Computed values

HfO2 (polar orthorhombic Pca2₁) doped with Cd on 9.38% of the cation sublattice and charge-balanced by vacancies on 4.69% of O sites, no applied stress, one quasirandom Hf29Cd3O61 supercell, single-domain homogeneous reversal by way of the T phase (P4_2/nmc)
functional: HSE06 on r2SCAN+rVV10 geometries
remark: not checked against measurements; the tetragonal structure is distorted; the reversed state isn't stable
barrier height to the tetragonal (t) phase: 20.9 meV per formula unit

Hf0.5Zr0.5O2 in the polar orthorhombic (Pca2₁) phase with anion-site N (6.25%) and compensating vacancies on 3.12% of the O sites, no applied stress, one quasirandom Hf16Zr16O58N4 supercell, single-domain homogeneous reversal by way of the T phase (P4_2/nmc)
functional: r2SCAN+rVV10
remark: not checked against measurements; the reversed state isn't stable
barrier height to the tetragonal (t) phase: 19.5 meV per formula unit

polar orthorhombic (Pca21) Hf0.5Zr0.5O2 with Sb on 18.8% of the cation sites and compensating vacancies on 4.69% of the O sites, stress-free, one quasi-random Hf13Zr13Sb6O61 cell, uniform polarization reversal through the tetragonal structure
functional: HSE06 on r2SCAN+rVV10 geometries
remark: not checked against measurements; the tetragonal structure is distorted; the reversed state isn't stable
barrier height to the tetragonal (t) phase: 45.5 meV per formula unit

HfO2 in the polar orthorhombic (Pca2₁) phase with anion-site N (9.38%) and compensating vacancies on 4.69% of the O sites, Hf32O55N6 cell at zero stress, coherent polarization reversal via the tetragonal structure
functional: HSE06 on r2SCAN+rVV10 geometries
remark: not checked against measurements; the reversed state isn't stable
barrier height to the tetragonal (t) phase: 20.6 meV per formula unit

HfO2 (polar orthorhombic, Pca2_1) co-doped with Gd on 12.5% and Ge on 6.25% of cation sites, with charge-compensating vacancies on 3.12% of the O sublattice, no applied stress, one quasirandom Hf26Gd4Ge2O62 supercell, single-domain homogeneous reversal by way of the T phase (P4_2/nmc)
functional: HSE06 on r2SCAN+rVV10 geometries
remark: not checked against measurements; the tetragonal structure is distorted; the reversed state isn't stable
barrier height to the tetragonal (t) phase: 24.3 meV per formula unit

HfO2 (polar orthorhombic Pca2₁) doped with Zn on 9.38% of the cation sublattice and charge-balanced by vacancies on 4.69% of O sites, no applied stress, one quasirandom Hf29Zn3O61 supercell, single-domain homogeneous reversal by way of the T phase (P4_2/nmc)
functional: r2SCAN+rVV10
remark: not checked against measurements; the tetragonal structure is distorted; the reversed state isn't stable
barrier height to the tetragonal (t) phase: 20.8 meV per formula unit

polar orthorhombic (Pca21) ZrO2 with N on 6.25% of the anion sites and compensating vacancies on 3.12% of the O sites, stress-free, Zr32O58N4 cell, uniform polarization reversal through the tetragonal structure
functional: r2SCAN+rVV10
remark: not checked against measurements; the polar phase is strongly distorted; a more distorted form of the stress-free polar phase is lower; the reversed state isn't stable
barrier height to the tetragonal (t) phase: 11.1 meV per formula unit

polar orthorhombic (Pca21) Hf0.5Zr0.5O2 with Sr on 9.38% of the cation sites and compensating vacancies on 4.69% of the O sites, stress-free, one quasi-random Zr15Hf14Sr3O61 cell, uniform polarization reversal through the tetragonal structure
functional: r2SCAN+rVV10
remark: not checked against measurements; the tetragonal structure is distorted; the reversed state isn't stable
barrier height to the tetragonal (t) phase: 22.2 meV per formula unit